Simulation summary

ωB97M-V//ωB97X-D3(BJ) gives the ionizing collision of an electron with a free SiF$_4$(NH$_3$) molecule producing SiF$_3$(NH$_3$) + F⁺ + 2e (remark: not checked against measurements) a reaction threshold energy from thermochemistry at 0 K of 24.31 eV.

r²SCAN predicts that a free-standing (0001) slab, 1.11 nm thick, of MoP (P$\bar{6}$m2) (7 atomic planes, Mo termination on each side, ordered H adsorption on the top surface at 5.5 atoms nm⁻²) has a z(H) − z(highest film atom) of 0.75 Å and a shortest H–Mo adsorbate–substrate distance of 2.02 Å.

rev-vdW-DF2 gives ring-C6 adsorbed on Mo(321) (ring-C6: a ring of bare carbon atoms) an adsorbate net charge from Bader charge analysis of -2.87 e, a ΔΦ upon adsorption (1 adsorbate per 1.11 nm²) of 0.12 eV and a largest harmonic frequency of the adsorbed species of 1122 cm^-1.

r2SCAN+rVV10 gives one Ar atom in OSG (SiCOH) with a Si-CH$_2$-Si to Si-O-Si ratio of 1:3 (Si$_{32}$C$_{16}$O$_{48}$H$_{32}$ cell) (at rest in the lowest-energy site of one cell, centered 2.75 Å from the nearest atom of the pristine glass, shortest contact Ar–H 2.84 Å) (remark: the glass is a bond-switching model) a highest harmonic eigenfrequency of the guest with the glass immobilised of 60 cm^-1, a 2nd highest harmonic normal-mode frequency of the gas species with the glass network fixed of 50 cm^-1 and a harmonic wavenumber ν̃ of the 3rd highest guest mode in a rigid glass matrix of 20 cm^-1.

r2SCAN+rVV10 predicts that Al,Ge-codoped t-ZrO$_2$ (P42/nmc) with 6.25% Al and 3.12% Ge on the cation sublattice and 1.56% of O sites vacant for charge compensation (cell and ions relaxed to zero stress, single Zr$_{29}$Al$_2$GeO$_{63}$ SQS cell) (remark: not checked against measurements; the tetragonal cell is distorted, and is tetragonal only on average) has an isotropic aggregate bulk modulus, (K$_V$ + K$_R$)/2 of 165 GPa and a polycrystalline shear modulus in the Hill approximation of 46 GPa.

ωB97M-V//ωB97X-D3(BJ) gives gaseous IrCl4 (name: iridium tetrachloride) a Cl 3p contribution to the orbital from which the electron is removed in vertical ionisation of 100 % and a root-mean-square orbital radius r$_{rms}$ of the electron removed by vertical ionization of 2.2 Å.

r²SCAN predicts that GaAs (F-43m) (in tension along [221], other stresses relaxed) (remark: this method missed its lab check) has an ideal tensile strength (ITS, first local maximum in true stress) of 13.1 GPa and a ratio of theoretical strength to Young's modulus (σ$_{th}$/E) of 0.101.

HSE gives a Re$_\text{C}$ center in cubic diamond (C) (remark: spin-orbit coupling matters here, and is left out; less sure for a partly filled d or f shell; the host's gap may be too narrow) a charge-state transition level (+1/0) referenced to the VBM of 1.54 eV and a charge-state transition level (+1/0) under the CBM of 3.76 eV.